{"compound": "migration of the cyclo[C(CHCH₃)CHCHCHCH] ligand from Ir(cyclo[C(CHCH₃)CHCHCHCH])(cod)* onto the Ir(211) surface, leaving Ir(cod)*", "system": "cod: 1,5-cyclooctadiene", "method": "harmonic transition-state theory on rev-vdW-DF2", "remark": "this method missed its lab check on barriers", "base-10 logarithm of the per-site reverse rate constant in s⁻¹ at 300 °C and unit coverages": -2.4}
{"compound": "Cl loss from adsorbed CoCl₂ to give CoCl* and Cl* on the Co/Si termination of CoSi(100) after preadsorption of 6.8 CH₃/nm²", "system": "surface cell area 1.17 nm²", "method": "harmonic transition-state theory on r2SCAN+rVV10//rev-vdW-DF2", "remark": "the same calculation in rev-vdW-DF2 missed its lab check on clean surfaces' barriers; the energy of spin polarization is rev-vdW-DF2's; the layer rearranges into a higher form than its reference, and a lower one may exist; the barrier may be too high, as the path starts above the reactants' lowest state; the slab's lower magnetic state isn't used", "base-10 logarithm of the per-site reverse rate constant in s⁻¹ at 300 °C and unit coverages": 3.2}
{"compound": "CH₃CH₂I* → CH₂CH₂I* + H* on Ru(0001) precovered with 2.9 PF₃/nm²", "system": "surface cell area 1.02 nm²", "method": "harmonic transition-state theory on optB88-vdW//rev-vdW-DF2", "remark": "the same calculation in rev-vdW-DF2 missed its lab check on clean surfaces' barriers; an adsorbed state may be short-lived", "base-10 logarithm of the per-site reverse rate constant in s⁻¹ at 300 °C and unit coverages": 4.9}
{"compound": "SiHCl₃(ads) → SiCl₃(ads) + H(ads) over Si-precovered (14.4 per nm²) Ru/Si-terminated RuSi(110) of the CsCl type", "system": "surface cell area 0.97 nm²", "method": "harmonic transition-state theory on RPBE//rev-vdW-DF2", "remark": "the surface itself rearranges", "base-10 logarithm of the per-site reverse rate constant in s⁻¹ at 300 °C and unit coverages": 0.1}